Computed values

AK13 run on Cd2HgZnTe4 (Cm) finished: mean electron mass = 0.13 m_e
HSE run on MgZn4Se4Te (R3m, rhombohedral), on the lattice of CdZn4Se4Te finished: computed smallest direct gap = 1.308 eV
r²SCAN run on AlTaN2O (P4mm, tetragonal), at 10 GPa (remark: doubtful) finished: hole mass (harmonic mean over directions) = 1.141 m_e
PET-OMAD-S (machine-learned potential) run on RuPtP (F-43m), -0.5% biaxial strain in the (110) plane finished: volume = 14.2 Å³/atom